Computed values

crystal  system  functional  remark  relative enthalpy at 298 K (vs. separated reactants) [kJ mol⁻¹]
the product complex of the gas-phase ligand exchange SnCl2 + SiH2I2 → SnClI + SiH2ClI  singlet  ωB97M-V//ωB97X-D3(BJ)  not checked against measurements  -51.6
encounter complex for gas-phase conversion of GaHF2 and AlH3 into GaH2F and AlH2F by ligand exchange  calculated as a singlet  r²SCAN-D4//ωB97X-D3(BJ)  not checked against measurements  -95.5
product complex of the gas-phase abstraction MoCp2Cl2 + H → MoCp2Cl + HCl  in the doublet electronic state  r²SCAN-D4//ωB97X-D3(BJ)  not checked against measurements  -166.7
the product complex of the gas-phase ligand exchange Ru(CH3)2Cl2 + Al(CH3)3 → Ru(CH3)3Cl + Al(CH3)2Cl  triplet  PW6B95-D3(BJ)//ωB97X-D3(BJ)  not checked against measurements  -154.5
reactant complex of the gas-phase oxidative addition Rh(Me-amd)(CO) + HBr → RhH(Me-amd)Br(CO)  singlet; Me-amd: N,N'-dimethylacetamidinate  r²SCAN-D4//ωB97X-D3(BJ)  not checked against measurements  -80.5
post-reaction complex of the ligand exchange Hf(CH3)3F + Al(CH3)3 → Hf(CH3)4 + Al(CH3)2F in the gas phase  calculated as a singlet  ωB97M-V//ωB97X-D3(BJ)  not checked against measurements  -77.6
prereactive complex of the gas-phase abstraction Sc(N(CH3)2)3 + OH → Sc(CH3NCH2)(N(CH3)2)2 + H2O  in the doublet electronic state  r²SCAN-D4//ωB97X-D3(BJ)  not checked against measurements  -334.1
reactant complex of the gas-phase oxidative addition Cu(acac) + HI → CuH(acac)I  singlet; acac: acetylacetonate  r²SCAN-D4//ωB97X-D3(BJ)  not checked against measurements  -86.3
the reactant complex of the gas-phase protolysis MoOCl4 + CH3SH → MoO(CH3S)Cl3 + HCl  singlet  PBE0-D3(BJ)//ωB97X-D3(BJ)  not checked against measurements  -52.3
intermediate of the gas-phase oxidative addition Rh(EtCp) + H2S → RhH(EtCp)(SH)  triplet, both the breaking and the forming bonds present  r²SCAN-D4//ωB97X-D3(BJ)  not checked against measurements  -126.1
gas-phase product complex Nb(N(CH3)2)Br4·Al(N(CH3)2)2Br from the ligand exchange NbBr5 + Al(N(CH3)2)3  calculated as a singlet  ωB97M-V//ωB97X-D3(BJ)  not checked against measurements  -155.2
reactant complex of the gas-phase abstraction Ni(tmeda)Cl2 + O → Ni(CH3N(CH3)CH2CHN(CH3)CH3)Cl2 + OH  triplet; tmeda: tetramethylethylenediamine  PBE0-D3(BJ)//ωB97X-D3(BJ)  not checked against measurements  -75.6
entrance-channel complex of the gas-phase TaBr2F3 + HF → TaBrF4 + HBr protolysis  calculated as a singlet  PW6B95-D3(BJ)//ωB97X-D3(BJ)  not checked against measurements  -31.2
intermediate species in the vapor-phase ligand exchange of CoCl2 with AlH(CH3)2 producing CoHCl and Al(CH3)2Cl  quartet, with both the old and the new bonds  ωB97M-V//ωB97X-D3(BJ)  not checked against measurements  -149.5
product complex of the gas-phase ligand exchange AlHCl2 + AlH3 → AlH2Cl + AlH2Cl  calculated as a singlet  ωB97M-V//ωB97X-D3(BJ)  not checked against measurements  -119.6
reactant complex of the gas-phase reaction Mo((CH3)3CN)2(N(CH3)2)2 + SiH3OH → Mo((CH3)3CNH)((CH3)3CN)(N(CH3)2)2(OSiH3)  singlet; second reactant: a molecular model of a lone silanol, in its smallest model; surface modeled: silica  PW6B95-D3(BJ)//ωB97X-D3(BJ)  not checked against measurements  -33.3
reactant complex of the gas-phase abstraction Rh(C2H4)2(acac) + F → Rh(CH3C(O)CHC(CH2)O)(C2H4)2 + HF  doublet; acac: acetylacetonate  PW6B95-D3(BJ)//ωB97X-D3(BJ)  not checked against measurements  -224.8
reactant complex of the gas-phase abstraction Ru(CH3)Cp(CO)2 + O → Ru(CH2)Cp(CO)2 + OH  on the triplet surface  PW6B95-D3(BJ)//ωB97X-D3(BJ)  not checked against measurements  -27.3
reactant complex of the gas-phase oxidative addition Rh(Me-amd)(CO)2 + SiH2Cl2 → RhH(Me-amd)(SiHCl2)(CO)2  singlet; Me-amd: N,N'-dimethylacetamidinate  PBE0-D3(BJ)//ωB97X-D3(BJ)  not checked against measurements  -26.9
the product complex of the gas-phase protolysis Pt(CH3)3Cp + HBr → Pt(CH3)3Br + CpH  singlet  ωB97M-V//ωB97X-D3(BJ)  not checked against measurements  -44.6
product complex of the gas-phase ligand exchange WH2Cp2 + TiCl4 → WHCp2Cl + TiHCl3  calculated as a singlet  PW6B95-D3(BJ)//ωB97X-D3(BJ)  not checked against measurements  10.9
product complex of the gas-phase ligand exchange Mo((CH3)3CN)2(N(CH3)2)2 + SiH2Cl2 → MoH((CH3)3CN)2(N(CH3)2) + SiHCl2N(CH3)2  calculated as a singlet  r²SCAN-D4//ωB97X-D3(BJ)  not checked against measurements  -47.0
associated product pair Pt(acac)I + SiH2IOC(CH3)(CHC(CH3)(O)) of the gas-phase ligand exchange between Pt(acac)2 and SiH2I2  singlet; acac: acetylacetonate  PW6B95-D3(BJ)//ωB97X-D3(BJ)  not checked against measurements  -149.9
an intermediate of the gas-phase reaction Ru(C2H5)Cp(CO)2 + Si(O)(OSiH3)2 → Ru(OSi(OSiH3)2(CH2CH3))Cp(CO)2  singlet, in which the incoming O or N is bound to a CO's carbon; second reactant: a molecular model of a silanone, which is an Si=O; surface modeled: silica  r²SCAN-D4//ωB97X-D3(BJ)  not checked against measurements  -111.6